Within r²SCAN, a Ga atom (bonded to 4 O; 3.49 Å from the defect) at an O vacancy holding one H (charge -1; as H on metal; the missing O was bonded to 1 In, 1 Ga and 1 Zn; nearest metals Ga at 1.7 Å, In at 2.0 Å, Zn at 2.2 Å, Ga at 3.2 Å and Ga at 3.7 Å) in amorphous In-Ga-Zn oxide (In:Ga:Zn = 1:4:1) (remark: not checked against measurements; a learned potential made the glass; metals trap two of the electrons, and in HSE06 such forms are almost never as stable as charge +1; without the cell's charged background, about 0.2 eV higher per unit of positive charge; with the core hole its sign may differ) is found to have an initial-state Ga 1s core-level shift (CLS) from the mean Ga binding energy in the defect-free film of 0.18 eV and an initial-state chemical shift of the Ga 1s XPS binding energy from the same atom's defect-free value of 0.13 eV.